Calculated properties

| formula | symmetry | method | result |
|---|---|---|---|
| Ti₃Cu₄Ga₄ | Immm | DFT (r2SCAN) | modulus of rigidity (G) 60 GPa; Young's modulus E 156 GPa |
| CaSnO₃ | Pnma | DFT (r2SCAN) | r2SCAN-BTE phonon thermal conductivity at 300 K, maximised over all directions 7.07 W/m-K |
| Sr₂PdGa | R3m | Meep, on r2SCAN | wire-grid polarisation extinction ratio for 365 nm light 10.7 dB; TM transmittance of the wire-grid polarizer at 365 nm 55 % |
| Li₃MnO₃ | P4₂/mnm | DFT (r2SCAN) | bulk modulus B0 87 GPa |